| compound | case | method | remark | result |
|---|---|---|---|---|
| 0.25 ML O(hcp)/Ru(0001)-(2×2) | W atom (in Cl4W; bonded to 4 Cl, and to O and 2 Ru of the surface) of reacted WCl6 (split into Cl4W (on O and Ru) and 2 × Cl (on Ru)), 0.99 nm⁻² coverage | r2SCAN ΔSCF on r2SCAN+rVV10 geometries | not checked against measurements; other products may be lower; less sure for a transition metal in a compound | core-level W 4f7/2 binding-energy shift (relative to W bonded to 6 Cl in gaseous WCl6, after adding the adsorbate-free surface's work function) -5.08 eV; initial-state part of the W 4f7/2 shift (relative to W bonded to 6 Cl in gaseous WCl6, after adding the adsorbate-free surface's work function) -2.31 eV; final-state (screening) part of the W 4f7/2 shift (relative to W bonded to 6 Cl in gaseous WCl6, after adding the adsorbate-free surface's work function) -2.77 eV |
| clean CoSi₂(111) surface with Si–Co–Si trilayer termination | W atom (bonded to 5 Cl, and to Co and 2 Si of the surface) of intact adsorbed WCl5, 0.91 nm⁻² coverage | PBEsol ΔSCF on r2SCAN+rVV10 geometries | not checked against measurements; may be in another magnetic state; at best metastable, as a reacted form is lower; less sure for a transition metal in a compound | core-level W 4f7/2 binding-energy shift (relative to W bonded to 6 F in gaseous WF6, after adding the adsorbate-free surface's work function) -7.96 eV |
| bare, unpassivated (110) InAs | W atom (in F5W; bonded to 5 F, and to As of the surface) of the adsorbed product of the step WF6 → WF5* + F*, 0.64 nm⁻² coverage | r2SCAN ΔSCF on r2SCAN+rVV10 geometries | not checked against measurements; the product may have lower forms; less sure, as electrons probably drifted into a level that the hole pulls down; less sure for a transition metal in a compound | core-level W 4f7/2 binding-energy shift (relative to W bonded to 6 F in gaseous WF6) -5.86 eV; final-state (screening) part of the W 4f7/2 shift (relative to W bonded to 6 F in gaseous WF6) -4.20 eV |
| adsorbate-free Rh (111) facet | W atom (in F4W; bonded to 4 F, and to Rh of the surface) of the adsorbed product of the step WF5* → WF4* + F* (earlier: WF6 dissociates at its bond to F), 1.01 nm⁻² coverage | PBEsol ΔSCF on r2SCAN+rVV10 geometries | not checked against measurements; the product may have lower forms; less sure for a transition metal in a compound | core-level W 4f7/2 binding-energy shift (relative to W bonded to 6 F in gaseous WF6, after adding the adsorbate-free surface's work function) -5.97 eV |
| bare, unpassivated (10-10) GaN | W atom (bonded to 6 F, and to N of the surface) of intact adsorbed WF6, 1.01 nm⁻² coverage | PBEsol ΔSCF on r2SCAN+rVV10 geometries | not checked against measurements; partly dissociated, with a bond stretched by over 18%; less sure, as electrons probably drifted into a level that the hole pulls down; less sure for a transition metal in a compound | core-level W 4f7/2 binding-energy shift (relative to W bonded to 6 F in gaseous WF6) -4.29 eV |
| adsorbate-free Al (111) facet | W atom (bonded to 6 F, and to Al of the surface) of intact adsorbed WF6, 0.91 nm⁻² coverage | RPBE ΔSCF on r2SCAN+rVV10 geometries | not checked against measurements; partly dissociated, with a bond stretched by over 18%; at best metastable, as a reacted form is lower; about the mean of a spin-split line; less sure for a transition metal in a compound | core-level W 4f7/2 binding-energy shift (relative to W bonded to 6 F in gaseous WF6, after adding the adsorbate-free surface's work function) -7.98 eV |